formula  space group  system  measured  functional  remark  result
tetragonal CaAg2SnTe4  I-42m  -  -  PET-OMAD-S (machine-learned potential)  -  elastic constant C44 10.47 GPa; Poisson's ratio (Hill average) 0.420; longitudinal speed of sound in a polycrystal 2.770 km/s; transverse speed of sound in a polycrystal 1.027 km/s; elastic Debye temperature 106.4 K
cubic IrPd3  Pm-3m  lattice fixed to that of IrRh3  -  DFT (PBEsol)  -  longitudinal speed of sound in a polycrystal 5.537 km/s; transverse speed of sound in a polycrystal 2.746 km/s; elastic Debye temperature 383.3 K
hexagonal CrMoP2  P-6m2  P-6m2 chemical order, 6% hetero-pairs  -  r²SCAN+rVV10  doubtful: it includes the strain energy of another functional's geometry  energy relative to the P-6m2 order with 12% unlike pairs 2.944 meV/atom
Cd2GeSiN4  I-42m  +3% biaxial strain in the (001) plane  -  DFT (PBEsol)  -  mean electron mass 0.11 electron masses
tetragonal La2RhPt3Pb4  P-4m2  -  -  PET-OMAD-S (machine-learned potential)  -  energy of formation -0.46 eV per atom
trigonal Li2TeF6  P-31m  P-31m chemical order, 33% hetero-pairs  -  DFT (PBEsol)  -  energy relative to the P-31m order with 67% unlike pairs 442.7 meV/atom
Heusler MnNi2Sb  Fm-3m  -  saturation moment per atom 0.88 μB (L21, spontaneous magnetisation at 4.2 or 5 K)  r2SCAN meta-GGA  -  net moment 1.06 μB per atom
trigonal ordered Ta0.5Nb0.5Pt2  P-3m1  -  -  HSE06 hybrid DFT  -  energy of formation -0.30 eV per atom
pyrite-type PbO2  -  +1% biaxial (001) strain at constant perpendicular cell length  -  MACE-MPA-0 (machine-learned potential)  -  energy relative to the unstrained cell 2.618 meV/atom; mean in-plane stress, positive in tension 3.026 GPa
tetragonal Ba2CoPtN  P4/mmm  -  -  r2SCAN meta-GGA  not the ground state; doubtful  density of states within about 0.2 eV of the Fermi level 0.427 states/eV per atom; shear modulus (Hill average) 30.51 GPa; Young's modulus (Hill average) 80.39 GPa; elastic constant C11 118.7 GPa; elastic constant C12 39.60 GPa; elastic constant C13 30.59 GPa
ZrTa3Pt2Ge4  P1  P1 order with 50% unlike pairs  -  r2SCAN meta-GGA  -  density of states within about 0.4 eV of the Fermi level 0.407 states/eV per atom
ZnO  -  biaxially strained by +2.4% in the (10-10) plane  unstrained ZnO (P63mc): band gap 3.35 eV (300 K)  SCAN+rVV10  -  calculated band gap 1.02 eV